Task: estimate the r²SCAN result for HfZnAl in Imma, No. 74.
Answer: enthalpy of formation -0.4 eV per atom

Task: estimate the HSE result for MgGa2N2 in R-3m, No. 166.
Answer: enthalpy of formation -0.6 eV per atom

Task: estimate the r²SCAN result for CsAlMo2O8 in P-3m1.
Answer: enthalpy of formation -2.5 eV per atom

Q: What does r²SCAN give for RaCuH2 in I4/mcm, No. 140?
A: The enthalpy of formation is -0.2 eV per atom.

Task: estimate the r2SCAN+rVV10 result for BaTlPbBi in Pmmm, No. 47.
Answer: enthalpy of formation -0.5 eV per atom

Task: estimate the r²SCAN result for KBa2Au3 in P-3m1, No. 164.
Answer: enthalpy of formation -0.6 eV per atom

Q: What does r²SCAN give for AgZnPO4 in P2_1/c, No. 14?
A: The enthalpy of formation is -1.8 eV per atom.

Q: What does r2SCAN+rVV10 give for KAuCl3 in C2/m?
A: The enthalpy of formation is -1.2 eV per atom.

Q: What does GGA-PBEsol give for LiLa3Bi5 in P6_3/mcm, No. 193?
A: The enthalpy of formation is -0.8 eV per atom.

Q: What does GGA-PBE give for antiperovskite Sr3PbN?
A: The enthalpy of formation is -0.6 eV per atom.

Q: What does LDA give for Rb2KSiS3Cl in Cm, No. 8?
A: The enthalpy of formation is -1.3 eV per atom.

Task: estimate the r²SCAN result for Li2(N3)Cl in C2/m, No. 12.
Answer: enthalpy of formation -0.8 eV per atom

Task: estimate the r2SCAN+rVV10 result for CsLiMoSe4 in I-4.
Answer: enthalpy of formation -0.9 eV per atom

Q: What does r²SCAN give for CsPt3Pb3 in R-3m?
A: The enthalpy of formation is -0.1 eV per atom.

Task: estimate the r²SCAN result for CeZrN2Se in P3m1, No. 156.
Answer: enthalpy of formation -1.9 eV per atom

Q: What does r2SCAN+D4 give for Hg(IO3)2 in P2_1/c, No. 14?
A: The enthalpy of formation is -0.4 eV per atom.